Calculated properties

Interstitial S in alpha-Al2O3 (R-3c) (in the lowest form on its migration path) was studied in DFT-PBEsol (remark: a rival form or path lies close; not checked against measurements), where its relaxation volume (charge -2, Fermi level at the valence band top) equals 25.0 Å³ and its relaxation volume (charge -2, Fermi level at the conduction band bottom) equals 8.6 Å³.